Calculated properties

Q: What does PET-OMat-S (machine-learned potential) give for AlAgSc2 (space group P4/mmm, #123)?
A: The volume per atom is 19.9 Å³ per atom.

Task: estimate the hybrid DFT (HSE06) result for Pt2CuAl3 (space group P-3m1).
Answer: C33 314.8 GPa, C44 58.10 GPa, ν (Hill average) 0.335, isotropic aggregate V_P 4.950 km/s, transverse sound velocity v_t of the polycrystalline aggregate 2.465 km/s and Debye temperature from elastic wave velocities 341.9 K

Q: What does DFT (r2SCAN) give for PdCu2V (space group I4/mmm, #139)?
A: The calculated electronic band gap is 0.00 eV.

Q: What does WC give for Mo4S7Te (space group R3m, #160)?
A: The density of electronic states g(E) within roughly 0.4 eV on either side of the Fermi level is 0.584 states/eV per atom.